{"compound": "La on Ta's site in amorphous Ta4N5", "system": "mean over sites", "method": "PBEsol on r2SCAN geometries", "remark": "not checked against measurements; a learned potential made the glass", "substitution energy (against bulk La and bulk Ta) [eV]": 0.19}
{"compound": "substitutional C on one Si site 0.6 Å below the Si-terminated C54-TiSi2(111) surface", "system": "axes a < b < c", "method": "rev-vdW-DF2", "remark": "this method missed its lab check on pure metals; the clean surface is partly reconstructed; a host atom moved far off its site", "substitution energy (C taken from gaseous CH4 minus 2 H2, Si returned to solid Si) [eV]": 2.28, "segregation energy (from the like site 4.4 Å deep, negative if this site is favored) [eV]": -1.59}
{"compound": "one tungsten atom incorporated substitutionally on the silicon sublattice of tetragonal MoSi2 at 4.5 Å below the Mo/Si-terminated (110) surface", "method": "BEEF-vdW on rescaled rev-vdW-DF2 geometries", "remark": "the same calculation in rev-vdW-DF2 missed its lab check on pure metals", "substitution energy (W taken from solid W, Si returned to solid Si) [eV]": 3.27}
{"compound": "substitutional Ni atom in the top layer of W(110)", "method": "r2SCAN+rVV10 on rescaled rev-vdW-DF2 geometries", "remark": "the same calculation in rev-vdW-DF2 missed its lab check on pure metals", "substitution energy (Ni taken from ferromagnetic solid Ni, W returned to solid W) [eV]": 0.24, "segregation energy (from the like site 4.4 Å deep, negative if this site is favored) [eV]": -1.05}
{"compound": "P_Ni defect 0.3 Å beneath the Ni/Si-terminated (111) surface of NiSi", "system": "axes b < a < c, P relaxes off the site", "method": "r2SCAN+rVV10 on rescaled rev-vdW-DF2 geometries", "remark": "the same calculation in rev-vdW-DF2 missed its lab check on pure metals", "substitution energy (P taken from gaseous PH3 minus 3/2 H2, Ni returned to ferromagnetic solid Ni) [eV]": 0.19, "segregation energy (from the like site 4.0 Å deep, negative if this site is favored) [eV]": -2.40}
{"compound": "Al/Sc-terminated Al3Sc(111) with one Sc atom 4.9 Å below the surface replaced by Ti", "method": "r2SCAN+rVV10 on rescaled rev-vdW-DF2 geometries", "remark": "the same calculation in rev-vdW-DF2 missed its lab check on pure metals", "substitution energy (Ti taken from solid Ti, Sc returned to solid Sc) [eV]": 0.25}
{"compound": "one Ti atom replacing one Si atom 0.5 Å under the Si-terminated (112) face of WSi2 in its tetragonal form", "system": "Ti relaxes off the site", "method": "r2SCAN+rVV10 on rescaled rev-vdW-DF2 geometries", "remark": "the same calculation in rev-vdW-DF2 missed its lab check on pure metals", "substitution energy (Ti taken from solid Ti, Si returned to solid Si) [eV]": -0.03, "segregation energy (from the like site 4.4 Å deep, negative if this site is favored) [eV]": -0.61}
{"compound": "Ge_Co defect 3.0 Å beneath the Co/Si-terminated (100) surface of CoSi", "method": "BEEF-vdW on rescaled rev-vdW-DF2 geometries", "remark": "the same calculation in rev-vdW-DF2 missed its lab check on pure metals; the clean slab may be magnetic; metastable, as a structure with a displaced host atom lies over 1 eV lower", "substitution energy (Ge taken from solid Ge, Co returned to ferromagnetic solid Co) [eV]": 2.98}
{"compound": "stepped Mo(321) with one Mo atom at a depth of 2.3 Å replaced by Ti", "method": "RPBE on rescaled rev-vdW-DF2 geometries", "remark": "the same calculation in rev-vdW-DF2 missed its lab check on pure metals", "substitution energy (Ti taken from solid Ti, Mo returned to solid Mo) [eV]": -0.87, "segregation energy (from the like site 4.0 Å deep, negative if this site is favored) [eV]": -0.08}
{"compound": "Ta-site Pd in amorphous Ta4N5", "system": "mean over sites", "method": "PBEsol on r2SCAN geometries", "remark": "not checked against measurements; a learned potential made the glass", "substitution energy (against bulk Pd and bulk Ta) [eV]": 2.18}
{"compound": "Ta in place of one Ru atom in the top plane of the Ru(0001) surface", "method": "RPBE on rescaled rev-vdW-DF2 geometries", "remark": "the same calculation in rev-vdW-DF2 missed its lab check on pure metals", "substitution energy (Ta taken from solid Ta, Ru returned to solid Ru) [eV]": -0.89, "segregation energy (from the like site 4.2 Å deep, negative if this site is favored) [eV]": -0.26}
{"compound": "Mg in place of one Ir atom 2.2 Å below the Ir(111) surface", "method": "r2SCAN+rVV10 on rescaled rev-vdW-DF2 geometries", "remark": "the same calculation in rev-vdW-DF2 missed its lab check on pure metals", "substitution energy (Mg taken from solid Mg, Ir returned to solid Ir) [eV]": -1.21, "segregation energy (from the like site 4.4 Å deep, negative if this site is favored) [eV]": -0.63}
{"compound": "one Ti-for-Al substitution 2.3 Å deep in θ-CuAl2(001) with Al termination", "method": "RPBE on rescaled rev-vdW-DF2 geometries", "remark": "the same calculation in rev-vdW-DF2 missed its lab check on pure metals", "substitution energy (Ti taken from solid Ti, Al returned to solid Al) [eV]": -0.15, "segregation energy (from the like site 4.7 Å deep, negative if this site is favored) [eV]": 0.13}
{"compound": "Mo in place of one Si atom in the top plane of the Si-terminated MnP-type RhSi(011) surface", "system": "axes b < a < c", "method": "r2SCAN+rVV10 on rescaled rev-vdW-DF2 geometries", "remark": "the same calculation in rev-vdW-DF2 missed its lab check on pure metals; magnetic, but relaxed without spin", "substitution energy (Mo taken from solid Mo, Si returned to solid Si) [eV]": 3.50}
{"compound": "I_Al defect 4.2 Å beneath the Al/Ni-terminated (110) surface of NiAl", "method": "BEEF-vdW on rescaled rev-vdW-DF2 geometries", "remark": "the same calculation in rev-vdW-DF2 missed its lab check on pure metals", "substitution energy (I taken from gaseous HI minus ½ H2, Al returned to solid Al) [eV]": 4.69}
{"compound": "single Mg-for-Si substitution 0.6 Å beneath the terminating Ni layer of δ-Ni2Si(100)", "system": "axes b < a < c", "method": "RPBE on rescaled rev-vdW-DF2 geometries", "remark": "the same calculation in rev-vdW-DF2 missed its lab check on pure metals; the clean slab may be magnetic", "substitution energy (Mg taken from solid Mg, Si returned to solid Si) [eV]": 1.36}